DFT results

Calculations on an O atom (bonded to 4 In and 1 Zn; 2.60 Å from the defect) at an O vacancy holding one H (charge -1; as H on metal; the missing O was bonded to 2 In and 2 Zn; nearest metals Zn at 1.7 Å, Zn at 1.9 Å, In at 2.4 Å, Zn at 2.5 Å and Ga at 3.2 Å) in amorphous In-Ga-Zn oxide (In:Ga:Zn = 3:1:1) with DFT (r2SCAN) (remark: such values missed their lab check; a learned potential made the glass; it may ionize in a larger cell; metals trap two of the electrons, and in HSE06 such forms are almost never as stable as charge +1; includes a lasting rearrangement of the glass) yield a quadrupole coupling C_Q of ¹⁷O of -3.19 MHz and a field-gradient asymmetry η of 0.22. Calculations on a W atom (in Cl4W; bonded to 4 Cl, and to 3 Pt of the surface) of the adsorbed product of the step WCl5 → WCl4* + Cl* on bare Pt(111) (coverage 0.94 per nm²) with RPBE ΔSCF on r²SCAN+rVV10 geometries (remark: its lab check passed, but had no case like this; the program warned about the relaxation's electronic state; its calibration, in a metal, may not carry over; the product may have lower forms; less sure for a transition metal in a compound) yield a core-level W 4f7/2 binding energy (from the Fermi level, calibrated to one measured line) of 32.93 eV. With r²SCAN on HSE06 geometries, we obtain for a Co-on-Ti substitution (Co_Ti) in rutile TiO₂ in P4₂/mnm, no. 136 (charge 0, spin 1/2, about C1 symmetry, nucleus: O with 1 Co at 1.85 Å and 2 Ti at 1.96 to 2.06 Å, 1.85 Å from the atom with the most spin) (remark: a lower, rearranged state exists; in a test radical the isotropic part was over 25% off the all-electron value) an isotropic ¹⁷O hyperfine coupling a of -7.04 MHz and an axial ¹⁷O hyperfine coupling b (A∥ = a + 2b) of -16.0 MHz. Calculations on a single Mo adatom at an A step (with a square microfacet) of Ti(0001) with DFT-PBEsol (remark: the same calculation in r2SCAN+rVV10 missed its lab check on metal adatoms; one such structure, met by chance) yield an adsorption energy from the free atom, once it has entered or rearranged the surface of -6.494 eV.